DFT results

AlMe3 adsorbed on α-cristobalite SiO2(101) with 2.4 OSiMe3 and 2.4 OH per nm², coverage 0.61 per nm², intact
functional: r2SCAN+rVV10
remark: not checked against measurements; distant slab atoms move, so it may depend on the cell's size; one of several forms of this termination; counts from the monomer, though the vapour can be largely dimers
E_slab+ads − E_slab − E_ads,free: -0.98 eV